When Zr(C2H4)I3 adsorbed on Al-terminated D023-ZrAl3(110) is calculated with rev-vdW-DF2, the Zr–H bond distance in the adsorbate is 2.25 Å and the length of the longest Zr-I bond within the adsorbed species is 2.95 Å.